DFT results

U2RhGa3 in P63/mmc / r²SCAN / bulk modulus: 112 GPa
NiSnP in #14 / r²SCAN / bulk modulus: 114 GPa
ScRhZn in #63 / r²SCAN / bulk modulus: 126 GPa
B20 PtAl / LDA / bulk modulus: 214 GPa
Pb₇BeSn₂₄Te₃₂ in #160 / r²SCAN / bulk modulus: 29 GPa
L21 YPd₂Sn / PBEsol / bulk modulus: 124 GPa
La2Zn5Al in Cmcm / r²SCAN / bulk modulus: 68 GPa
MgV₃O₈ in #14 / r²SCAN+U / bulk modulus: 104 GPa
SrCaHf₂O₆ in #44 / r²SCAN / bulk modulus: 169 GPa
CdSnSbAs in #24 / r²SCAN+rVV10 / bulk modulus: 50 GPa
Zr6PtSb2 in P-62m / r²SCAN / bulk modulus: 125 GPa
SnGeTe₃ in #162 / r²SCAN / bulk modulus: 19 GPa